First-principles data

Ni segregated at the Σ7 (21-30)[0001] symmetric tilt grain boundary in hcp Ru, one solute atom per 0.61 nm² by DFT (PBEsol) (remark: the same calculation in r2SCAN missed its lab check) => E_seg,min (from a bulk Ru substitutional site, negative if bound) -0.59 eV